Computed values

## amorphous SiO₂ surface model (OH coverage = 4.1 nm⁻²), loss peak (mostly the antisymmetric C-H stretch of CH3 bonded to O) in the infrared difference spectrum (after less before, reacting groups only, field normal to the surface, 20 cm-1 line width) of the step O-H* + O-Hf(OMe)3* → (O)2Hf(OMe)2* + MeOH (earlier: Hf(OMe)4 monomer binds at O-H and loses OMe as MeOH), 1.5 nm² cell
r2SCAN+rVV10 results
remark: not checked against measurements; one small patch, and a learned potential made the glass; the product may have lower forms
infrared intensity lost (per cell, as that of one line of the same height): 19 km/mol

## AlSb (F-43m), recoiling Al atom, bonded to 4 Sb, 144-atom cell at 0 K, kicked about 3° off [111], 3° from pointing at a bonded neighbour, on a line that passes 0.1 Å from the Sb atom 2.7 Å ahead, one trajectory after a recoil of 13.1 eV
r2SCAN molecular dynamics results
kinetic energy of the struck atom (at 408.19 fs): 0.08 eV
kinetic energy of the struck atom (at 607.85 fs): 0.01 eV
kinetic energy of the struck atom (at 914.64 fs): 0.01 eV